Simulation summary

| Crystal | Space group | Case | Method | Computed photodiode Eg [eV] |
|---|---|---|---|---|
| BaMg2Bi2 | P-3m1 | wavelength: 980, thickness: 1000, diameter: 20, bias: 1, gap: HSE06, bands: hse06 | HSE06, with r²SCAN's spin-orbit correction | 0.48 |
| CdZn2Ge3As2P4 | I-42d | wavelength: 670, thickness: 2000, diameter: 20, bias: 3, gap: HSE06, bands: hse06 | HSE06, with r²SCAN's spin-orbit correction | 1.56 |